Simulation summary

HSE06+D3(BJ) predicts that Ga₈S₃Se₅ (#156) has a calculated largest spacing between adjacent energy levels near the Fermi level of 1.988 eV and a calculated occupied-unoccupied gap of 1.988 eV.
rev-vdW-DF2 gives Te at the Cl position (TeCl) (site 1 of 3) in BrCl₅Ru₂ (#38) (1-in-20 replacement) (remark: doubtful: it includes the strain energy of another functional's geometry) a ΔE_sub of 1.21 eV.
r2SCAN+SOC predicts that a Sn₂SrZn₂(010) slab (#11) (thickness t = 6.8 Å) (remark: doubtful) has a DOS within ~0.2 eV of E_F of 0.408 states/eV per atom.
r2SCAN+SOC predicts that a N₂TaY(010) slab (#62) (thickness t = 6.4 Å) has a DOS within ~0.2 eV of E_F of 0.450 states/eV per atom.
DFT (PBEsol) gives As₂TiW (#26) a calculated bandgap of 0.00 eV.
SevenNet-l3i5 (machine-learned potential) predicts that a neutral O vacancy (VO) (site 3 of 3) in CO₅Ti₄ (#2) (vs. pure elements, 30 atoms/cell) has a formation energy E_f of 5.06 eV.
DFT (PBEsol) predicts that Ta at the Nb position (TaNb) in Mo₄Nb (#87) (1-in-5 replacement) has a DOS within ~0.4 eV of E_F of 0.543 states/eV per atom.
vdW-DF-C09 gives a neutral Mg vacancy (VMg) (site 2 of 3) in Mg₅Ni₃O₈ (#166) (32 atoms/cell) (remark: doubtful: the moment doesn't fit the electron count, so bands are partly filled on this k-mesh) a total magnetic moment per cell of 11.88 μB and a maximum local spin moment of 1.461 μB.